We ran r²SCAN on the (010) surface of TiNbNi [Ima2] (6.1 Å film) and found that its γ_surf is 2.43 J m-2. We ran SevenNet-l3i5 (machine-learned potential) on RhNaF6 (001) [Fm-3m] (12.5 Å slab) and found that its γ_surf is 0.09 J m-2. When the (100) surface of SrAuZnSi2 [I-4m2] (4.3 Å film) is calculated with rev-vdW-DF2 (remark: doubtful: it includes the strain energy of another functional's geometry), the γ_surf is 1.03 J m-2. When Pt2Ir (10-10) [P-3m1] (12.0 Å slab) is calculated with PET-OMAD-S (machine-learned potential), the γ_surf is 2.15 J m-2. When Ga2Pd3Mn (110) [P4/mmm] (8.9 Å slab) is calculated with HSE06 (remark: doubtful: it includes the strain energy of another functional's geometry), the γ_surf is 1.00 J m-2. When AlCu4 (100) [P2_1/m] (8.4 Å slab) is calculated with HSE06 (remark: doubtful: it includes the strain energy of another functional's geometry), the γ_surf is 1.56 J m-2. We ran PET-MAD-S 1.6 (machine-learned potential) on Mo6Nb (0001) [R-3m] (12.7 Å slab) and found that its γ_surf is 3.33 J m-2. When CuPdHf (110) [I4mm] (7.1 Å slab) is calculated with HSE06 (remark: doubtful: it includes the strain energy of another functional's geometry), the γ_surf is 1.69 J m-2. When SnPd2Ti2 (0001) [R-3m] (14.2 Å slab) is calculated with r²SCAN+D3(BJ)-ATM, the γ_surf is 2.05 J m-2. We ran vdW-DF-cx on Sr2ZnNBi (010) [P2_1/m] (6.3 Å slab) (remark: doubtful: it includes the strain energy of another functional's geometry) and found that its γ_surf is 0.99 J m-2. When Rh2B (010) [Pnma] (5.7 Å slab) is calculated with WC (remark: doubtful: it includes the strain energy of another functional's geometry), the γ_surf is 2.23 J m-2. We ran r²SCAN on the (11-20) surface of GaAl3As3Sb [P3m1] (6.1 Å film) and found that its γ_surf is 0.68 J m-2.